Calculated properties

SiSn in No. 166 / PET-OMat-S (machine-learned potential) / formation energy: 0.25 eV per atom
zinc-blende cadmium sulfide in No. 216 / DFT-PBE (remark: doubtful) / static dielectric constant: 10.4; vs measured: CdS (P63mc): static permittivity 8.9 (300 K)
CdHgTe2 in Cm / MACE-MPA-0+D3(BJ) (machine-learned potential) / shear modulus (Hill average): 11.75 GPa / Young's modulus (Hill average): 32.02 GPa / Poisson's ratio (Hill average): 0.362 / longitudinal speed of sound in a polycrystal: 2.850 km/s / transverse speed of sound in a polycrystal: 1.325 km/s / elastic Debye temperature: 135.5 K
TiNbGe2 in Cmmm, at 5 GPa / DFT-PBE / density of states within about 0.2 eV of the Fermi level: 0.529 states/eV per atom / mean Fermi velocity: 4.195 10⁵ m/s
Cd<sub>4</sub>PTe<sub>2</sub>Br in No. 25 / DFT-PBE / formation energy: -0.41 eV per atom
TlGaF<sub>4</sub> in No. 119 / PET-MAD-S 1.6 (machine-learned potential) / volume: 17.2 Å³ per atom
wurtzite zinc selenide in No. 186, (0001)-plane biaxial strain: +2% / DFT (LDA) / calculated band gap: 0.81 eV; vs measured: unstrained ZnSe (hexagonal, P63mc): band gap 2.79 eV
NaTaSO<sub>2</sub> in No. 123 / DFT (LDA) / lowest optical phonon at the zone centre (negative if imaginary): -149.8 cm⁻¹
Sc<sub>3</sub>NiC<sub>4</sub> in No. 71 / DFT-PBEsol / volume: 10.8 Å³ per atom
CdN<sub>2</sub> in No. 139 / DFT (LDA) (remark: doubtful) / electron effective mass: 4.13 electron masses
ZrSi4Ge5 in R3m / LAK (remark: doubtful: it includes the strain energy of another functional's geometry) / formation energy: 0.13 eV per atom
MoRu in P-6m2, at 7.5 GPa / DFT-PBEsol / lowest optical phonon at the zone centre (negative if imaginary): 140.1 cm⁻¹